| compound | space group | case | functional | remark | result |
|---|---|---|---|---|---|
| cubic iridium | Fm-3m, No. 225 | silver atoms randomly occupying iridium lattice sites, defect-to-lattice-site ratio 2.9:100 | PBEsol | - | density of states at the Fermi level 0.90 states/(eV atom) |
| NiAl | Pm-3m | randomly placed Cl atoms on Ni sites, 2.8 per 100 lattice sites, or 6% of the Ni sites | r2SCAN on PBEsol geometries | - | density of states at the Fermi level 0.36 states/(eV atom) |
| cubic molybdenum | Im-3m, No. 229 | tungsten atoms randomly occupying molybdenum lattice sites, defect-to-lattice-site ratio 25.0:100 | LDA on PBEsol geometries | - | density of states at the Fermi level 0.54 states/(eV atom) |
| CuAl2 | I4/mcm | randomly placed Zr atoms on Al sites, 2.9 per 100 lattice sites, or 4% of the Al sites | PBEsol | many defects may have changed form on relaxing | density of states at the Fermi level 0.34 states/(eV atom) |
| Ni36Al24C40 as a non-crystalline solid | - | generated by melt quenching | r2SCAN on PBEsol geometries | some light atoms bonded to each other; not fully relaxed; a learned potential made the glass | density of states at the Fermi level 0.29 states/(eV atom) |
| cubic rhodium | Fm-3m, No. 225 | titanium atoms randomly occupying rhodium lattice sites, defect-to-lattice-site ratio 5.8:100 | r2SCAN on PBEsol geometries | - | density of states at the Fermi level 1.1 states/(eV atom) |
| Ru24Ta36N40 as a non-crystalline solid | - | generated by melt quenching | LDA on PBEsol geometries | not fully relaxed; a learned potential made the glass | density of states at the Fermi level 0.40 states/(eV atom) |
| cubic scandium trialuminide | Pm-3m, No. 221 | chlorine atoms randomly occupying aluminum lattice sites, concentration 8% on the aluminum sublattice, 5.8 per 100 sites overall | LDA on PBEsol geometries | many defects may have changed form on relaxing | density of states at the Fermi level 0.40 states/(eV atom) |
| Al2Sc | Fd-3m | free-standing 0.5 nm thick (100) film, 5 atomic layers, both faces Al-terminated | RPBE on rescaled r2SCAN geometries | - | density of states at the Fermi level 0.406 states/(eV atom) |
| tetragonal molybdenum disilicide | I4/mmm, No. 139 | free-standing (101) slab, 1.19 nm thick,, slab of 12 atomic layers cleaved to leave Si 0.99 Å above the underlying Mo plane on each face, upper face carrying an ordered array of 7.4 N adatoms per nm² | r²SCAN | partly reconstructed from the ideal cut | density of states at the Fermi level (per atom of the conductor) 0.397 states/(eV atom) |
| trigonal Al3Cu2 | P-3m1, No. 164 | suspended 1.06 nm diameter [2-1-10]-oriented nanowire, 25 atoms per unit cell, composition Al15Cu10 | PBEsol on rescaled r2SCAN geometries | run without spin, though it may be magnetic | density of states at the Fermi level 0.425 states/(eV atom) |
| Ru | P63/mmc | randomly placed Ir atoms on Ru sites, 6.2 per 100 lattice sites | PBEsol | - | density of states at the Fermi level 0.91 states/(eV atom) |
| cubic tungsten | Im-3m, No. 229 | ruthenium atoms randomly occupying tungsten lattice sites, defect-to-lattice-site ratio 3.0:100 | r2SCAN on PBEsol geometries | - | density of states at the Fermi level 0.52 states/(eV atom) |
| tetragonal HfAl3 | I4/mmm, No. 139 | suspended 0.77 nm diameter [001]-oriented nanowire, D0₂₂ structure, 24 atoms per repeat, Al18Hf6 | PBEsol + non-self-consistent spin-orbit coupling on rescaled r2SCAN geometries | partly reconstructed from the ideal cut; functionals differ widely on its moments; its moments gain little, and may vanish with more k-points | density of states at the Fermi level 0.847 states/(eV atom) |
| cubic tantalum carbide | Fm-3m, No. 225 | suspended 1.01 nm diameter [100]-oriented nanowire, 32 atoms per unit cell, composition Ta16C16 | RPBE on rescaled r2SCAN geometries | - | density of states at the Fermi level 0.358 states/(eV atom) |
| orthorhombic dicobalt silicide | Pnma, No. 62 | vacancies created by randomly removing Co atoms, 5% of Co sites or 3.1 defects per 100 total sites, initial magnetic moments parallel | LDA on PBEsol geometries | any ferromagnetism of this host is weak, and may not be real | density of states at the Fermi level 1.0 states/(eV atom) |
| TiSi2 | Fddd | free-standing 1.24 nm thick (111) film, with a the shortest axis and c the longest, 20 atomic layers, both faces Si-terminated and cut 0.28 Å above the next Si layer, with 4.4 Cl atoms/nm² adsorbed in an ordered layer on the top face | PBEsol on rescaled r2SCAN geometries | - | density of states at the Fermi level (per atom of the conductor) 0.511 states/(eV atom) |
| Ta | Im-3m | free-standing 2.96 nm thick (111) film, 31 atomic layers | PBEsol on rescaled r2SCAN geometries | functionals differ widely on its moments | density of states at the Fermi level 1.30 states/(eV atom) |
| Ru35Ta65 as a non-crystalline solid | - | generated by melt quenching | LDA on PBEsol geometries | a learned potential made the glass | density of states at the Fermi level 0.84 states/(eV atom) |
| cubic zirconium nitride | Fm-3m, No. 225 | copper atoms randomly occupying zirconium lattice sites, concentration 6% on the zirconium sublattice, 2.9 per 100 sites overall | r2SCAN on PBEsol geometries | - | density of states at the Fermi level 0.30 states/(eV atom) |
| cubic aluminum | Fm-3m, No. 225 | molybdenum atoms randomly occupying aluminum lattice sites, defect-to-lattice-site ratio 12.0:100 | LDA on PBEsol geometries | - | density of states at the Fermi level 0.44 states/(eV atom) |
| tetragonal dizirconium silicide | I4/mcm, No. 140 | site-exchange disorder, long-range order parameter S = 0.74, with 1 fully ordered and 0 fully disordered | LDA on PBEsol geometries | - | density of states at the Fermi level 0.68 states/(eV atom); energy above the perfect crystal 0.233 eV/atom |
| Co | P63/mmc | free-standing 1.84 nm thick (11-20) film, 15 atomic layers | RPBE on rescaled PBEsol geometries | a lower magnetic state may have been missed | density of states at the Fermi level 0.866 states/(eV atom) |
| ScAl | Pm-3m | free-standing 0.76 nm diameter [100] nanowire, 8 atoms per repeat, as Al4Sc4 | PBEsol on rescaled r2SCAN geometries | - | density of states at the Fermi level 0.856 states/(eV atom) |